First-principles data

With PBEsol on HSE06 geometries, we obtain for Sb on Ga's site in zinc-blende GaP in F-43m (charge -1, spin 1/2, about C3v symmetry, nucleus: P with 4 Ga at 2.36 to 2.37 Å, 3.85 Å from the atom with the most spin, mean of 3 alike) (remark: the isotropic part lacks core polarization; in a test radical the isotropic part was over 25% off the all-electron value) an isotropic ³¹P hyperfine coupling a of 56.6 MHz and an axial ³¹P hyperfine coupling b (A∥ = a + 2b) of 1.70 MHz.
With DD-PBE0 on HSE06 geometries, we obtain for Si on In's site next to a vacancy of P in zinc-blende InP in F-43m (charge +1, spin 1/2, about Cs symmetry, nucleus: P with 4 In at 2.55 to 2.57 Å, 6.27 Å from the atom with the most spin) (remark: the isotropic part lacks core polarization) an isotropic ³¹P hyperfine coupling a of 30.6 MHz and an axial ³¹P hyperfine coupling b (A∥ = a + 2b) of 6.53 MHz.